When Nb on Hf's site next to interstitial F in monoclinic HfO2 [P21/c] (charge -1, spin 1/2, about C1 symmetry, nucleus: Hf with 7 O at 2.05 to 2.26 Å, 3.42 Å from the atom with the most spin) is calculated with r²SCAN on HSE06 geometries (remark: hardly checked against measurements for such a metal; the isotropic part lacks core polarization), the isotropic ¹⁷⁷Hf hyperfine coupling a is 7.75 MHz and the axial ¹⁷⁷Hf hyperfine coupling b (A∥ = a + 2b) is 0.58 MHz.